1. 4H-silicon carbide, Rh on the Si site, 4H, q = -1, S = 1, Si(h) site, approx. Cs symmetry: DD-PBE0 on HSE06 geometries (remark: the ground state is unsure) total carbon spin population 0.79 electrons, total rhodium spin population 0.86 electrons, total silicon spin population 0.35 electrons
2. C (Fd-3m), Mg on C's site next to N on C's site, charge 0, spin 1/2, about Cs symmetry: r2SCAN on HSE06 geometries total carbon spin population 0.94 electrons, total magnesium spin population 0.06 electrons, total nitrogen spin population 0.00 electrons
3. polar orthorhombic hafnium oxide (Pca2_1), C on the O site next to Ta on the Hf site, q = 0, S = 1/2, 3-fold coordinated O site with a mean Hf–O distance of 2.10 Å, approximate C1 symmetry: PBEsol on HSE06 geometries (remark: this charge is never the stable one; the electron may be partly the host's own) total carbon spin population 0.61 electrons, total hafnium spin population 0.03 electrons, total oxygen spin population 0.27 electrons, total tantalum spin population 0.08 electrons